Computed values

compound; symmetry; method; bulk modulus B_0 [GPa]
Ag3In2P3O12; C2/c, no. 15; r²SCAN; 99